At the PBE+D3(BJ) level, the tungsten tin sulfide W2SnS6 (P3m1) (+6.75% [1-100]/[11-20] shear strain) shows a density of states within about 0.2 eV of the Fermi energy of 0.089 states/eV per atom, an E_strained − E_unstrained of 19.71 meV atom⁻¹ and a τ_shear of 4.888 GPa.

According to r²SCAN, ordered W0.5Mo0.5N (P3m1) (-2.4% biaxial strain parallel to (0001)) has a density of states within about 0.2 eV of the Fermi energy of 0.315 states/eV per atom, an E_strained − E_unstrained of 30.96 meV atom⁻¹ and a half-trace of the in-plane stress tensor (compression negative) of -21.14 GPa.

At the r²SCAN level, KBiRu2O6 (P4/mmm) shows a density of states within about 0.2 eV of the Fermi energy of 0.470 states/eV per atom.

At the GGA-PBEsol level, the W-Mo compound WMo5 (C2/m) (+3% biaxial strain in (100), no Poisson relaxation) shows a density of states within about 0.2 eV of the Fermi energy of 0.597 states/eV per atom, an E_strained − E_unstrained of 51.28 meV atom⁻¹ and a half-trace of the in-plane stress tensor (compression negative) of 16.90 GPa.

According to GGA-PBEsol, WMoGe2Si2 (Cm) (+1.2% biaxial strain parallel to (010)) has a density of states within about 0.2 eV of the Fermi energy of 0.175 states/eV per atom, an E_strained − E_unstrained of 5.588 meV atom⁻¹ and a half-trace of the in-plane stress tensor (compression negative) of 5.141 GPa.

According to GGA-PBEsol, the lithium fluoride Li2F (P-3m1) (under uniaxial strain of +0.8% in the [11-20] direction) (remark: doubtful) has a density of states within about 0.2 eV of the Fermi energy of 0.135 states/eV per atom.

At the WC level, the Mg-Al compound Mg2Al5 (I4/mmm) shows a density of states within about 0.2 eV of the Fermi energy of 0.392 states/eV per atom.

At the GGA-PBE level, HgZn2PAs (P4mm) shows a density of states within about 0.2 eV of the Fermi energy of 0.347 states/eV per atom.